Simulation summary

| crystal | space group | case | method | remark | static k value | measured |
|---|---|---|---|---|---|---|
| CsLiMgS2 | I-4m2 | - | PBEsol | - | 8.9 | - |
| KMgAgTe2 | I-4m2 | - | PBEsol | - | 13.0 | - |
| MgZnCdSe3 | P1 | - | PBEsol | - | 9.4 | - |
| RbY2TlS4 | P-6m2 | - | PBEsol | - | 14.9 | - |
| orthorhombic LaLuO3 | - | (001) biaxial strain, ε_∥ = +2%, ε_⊥ = 0 | PBEsol | - | 38.6 | unstrained LaLuO3 (perovskite, Pnma): static permittivity 22 (single crystal) |
| Al2Ga2GeSb2Te | C2 | - | PBEsol | doubtful | 16.4 | - |
| Cd3Mg2SeTe4 | I-4m2 | at 2 GPa | r²SCAN | - | 8.8 | - |
| Zn2Si2AsP3 | C2 | - | PBEsol | doubtful | 12.9 | - |
| Sc3GaAlN5 | R3m | -1.5% uniaxial strain along [0001] | PBEsol | - | 12.0 | - |
| Sr3SSe2 | P-3m1 | under 1 GPa pressure | r2SCAN+D3(BJ) | - | 9.9 | - |
| HfTa2O7 | Pa-3 | - | PBEsol | - | 8.9 | - |
| fergusonite LaNbO4 | - | uniaxially strained by -1.6% along [001] | PBEsol | - | 23.1 | unstrained LaNbO4 (C2/c): static permittivity 20 (ceramic, at microwave frequency) |
| Mg2Si2PSbAs2 | C2 | (001) biaxial strain, ε_∥ = +3%, ε_⊥ = 0 | PBEsol | doubtful | 14.1 | - |
| Rb2CdCl2Br2 | I4/mmm | - | LDA | - | 8.5 | - |
| NaTlZnS2 | C2/m | - | PBEsol | - | 13.4 | - |
| YAlO3 | Imma | - | r2SCAN+D3(BJ)-ATM | - | 21.6 | YAlO3 (phase not stated): static permittivity 16 (77 K, at 10 GHz) |
| Ca2AlTaO6 | Fm-3m | - | r2SCAN+D3(BJ) | - | 88.0 | Ca(Al0.5Ta0.5)O3 (alloy, perovskite, P21/c): static permittivity 20 (ceramic, microwave frequency) |
| Cs2NaLiTeSe | I212121 | - | PBEsol | - | 10.9 | - |
| Rb2HgGeSe4 | I-42m | (100) biaxial strain, ε = -1.5% | r²SCAN | - | 9.5 | - |
| Li6SbO5I | F-43m | - | r²SCAN | - | 9.0 | - |
| Li2PbI4 | C2/m | - | r²SCAN | - | 10.4 | - |
| Ag2PbSnCl6 | R3 | - | r²SCAN | - | 19.1 | - |
| InNbO4 | Pnc2 | - | r2SCAN+D3(BJ)-ATM | - | 19.2 | - |
| MgZn2Se3 | Cm | - | r²SCAN | - | 8.5 | - |